{"formula": "(101)-oriented alpha-cristobalite SiO2 with 4.9 Q3 Si-OH surface sites per nm²", "case": "band of the Si-O stretch of OH bonded to Hf and Si (one mode per cell) at the reacting site before the step O-HfI3* + H → O-HfI2* + HI (earlier: HfI4 binds at O-H and loses I as HI), 1.6 nm² cell", "xc": "PBEsol", "remark": "such values missed their lab check in r2SCAN+rVV10; less sure, as it couples to atoms that were held", "harmonic vibrational wavenumber ν̃ [cm-1]": 796}